First-principles data

| Crystal | Case | Theory | Remark | Result |
|---|---|---|---|---|
| C vacancy with 2 N in place of 2 Si beside it near the interface of SiO2 on the polar faces of 4H-SiC | d = 3.8 Å into 4H-SiC, interface 1: SiO₂/Si-face 4H-SiC(0001) | HSE | one site in one model; the defect moves or rebonds away from this site | net spin polarization N↑ − N↓ in charge state -3 1 μB; largest atomic Hirshfeld spin population, on C, charge state -3 0.47 μB |
| interstitial H near the interface of Al2O3 on 4H-SiC(0001) | 0.2 Å into the amorphous Al2O3 from interface 2, the C face, (000-1), of 4H-SiC against Al2O3, bonded to 1 C at charge +1, bonded to 1 C at charge -1 | HSE | one site in one model | net spin polarization N↑ − N↓ in charge state -1 0.00 μB; shortest interatomic distance from the H atom to a bonded neighbour, C, charge state -1 1.101 Å; IAO atomic charge of H for the defect in charge state -1 0.18 e |
| an O vacancy with added NH near the interface of amorphous SiO2 on amorphous InGaZnO4 | 2.2 Å into the amorphous InGaZnO4 from interface 1 | HSE | one site in one model | net spin polarization N↑ − N↓ in charge state 0 0.00 μB |
| interstitial hydrogen near the HfO₂/Ge(001) heterointerface | 3.8 Å into the amorphous HfO2 from interface 1, the upper (001) face of Ge against HfO2, bonded to 1 O at charge +1, bonded to 3 Hf at charge -1 | HSE | one site in one model; its depth differs with its charge | net spin polarization N↑ − N↓ in charge state +1 0.00 μB; shortest interatomic distance from the H atom to a bonded neighbour, O, charge state +1 0.964 Å; IAO atomic charge of H for the defect in charge state +1 0.38 e |
| near-interface V_O in a HfO₂/SiO₂/Si(001) heterostructure | amorphous SiO₂ at its second interface with HfO₂ (interface 3), 1.7 Å into the SiO₂, Si coordination 2 | HSE | one site in one model | net spin polarization N↑ − N↓ in charge state +2 0.00 μB; minimum silicon–silicon separation across the vacancy in the +2 charge state 4.49 Å |
| interstitial H near SiO₂ on Si-strained Si₀.₇₅Ge₀.₂₅(110) | depth of 4.3 Å in amorphous SiO₂ from interface 1, 1 Si neighbor(s) in charge state +1, 1 Si neighbor(s) in charge state -1 | HSE | one site in one model; its rebonding leaves an atom further out short of a bond | net spin polarization N↑ − N↓ in charge state -1 0.00 μB; shortest interatomic distance from the H atom to a bonded neighbour, Si, charge state -1 1.486 Å; IAO atomic charge of H for the defect in charge state -1 -0.21 e |
| O_i point defect near the interface of a-La₂O₃ on a-SiO₂ | 4.8 Å into amorphous SiO₂ from interface 2, bonded to 1 O + 1 Si at charge 0 and to 2 Si at charge -2 | HSE | one site in one model | net spin polarization N↑ − N↓ in charge state -1 1 μB; shortest interatomic distance from the O atom to a bonded neighbour, Si, charge state -1 1.649 Å; IAO atomic charge of O for the defect in charge state -1 -0.55 e; largest atomic Hirshfeld spin population, on O, charge state -1 0.83 μB |
| W on Zn's site with added H near the interface of amorphous Al2O3 on amorphous InGaZn4O7 | 2.7 Å into the amorphous InGaZn4O7 from interface 1 | HSE | one site in one model | net spin polarization N↑ − N↓ in charge state +5 0.00 μB |
| H_i in the interface region of Al₂O₃ on As-terminated GaAs(001) | 1.0 Å inside GaAs from interface 2 between its bottom As-terminated (001) surface and Al₂O₃, bound to 1 As in the +1 charge state and 1 As in the -1 state | HSE | one site in one model | net spin polarization N↑ − N↓ in charge state +1 0.00 μB; shortest interatomic distance from the H atom to a bonded neighbour, As, charge state +1 1.522 Å; IAO atomic charge of H for the defect in charge state +1 -0.02 e |
| Ga_As defect near the Al₂O₃/In₀.₅Ga₀.₅As(001) interface with cation termination | 0.7 Å deep in In₀.₅Ga₀.₅As from its bottom cation-terminated (001) interface with Al₂O₃ (interface 2), site with 2 Ga and 2 In nearest neighbors | HSE | one site in one model; its depth differs with its charge | net spin polarization N↑ − N↓ in charge state -1 1 μB; shortest bond length of the Ga atom, to Ga, charge state -1 2.435 Å; IAO atomic charge of Ga for the defect in charge state -1 -0.32 e; largest atomic Hirshfeld spin population, on Ga, charge state -1 0.24 μB |
| nitrogen on the oxygen site near the interface of SiO₂ on polar-face Al₀.₂₅Ga₀.₇₅N | a-SiO₂, 2.2 Å from interface 1 on metal-polar Al₀.₂₅Ga₀.₇₅N(0001), site with 2 Si neighbours | HSE | one site in one model | net spin polarization N↑ − N↓ in charge state +2 1 μB; shortest interatomic distance from the N atom to a bonded neighbour, O, charge state +2 1.299 Å; IAO atomic charge of N for the defect in charge state +2 -0.35 e; largest atomic Hirshfeld spin population, on N, charge state +2 0.49 μB |
| one H atom on free-standing monolayer h-BN with a four-atom hole (one N and its three neighbours) whose 6 rim atoms each carry one H | at its landing site | RPBE-D3(0) on r2SCAN+rVV10 geometries | - | total magnetic moment 1 μB |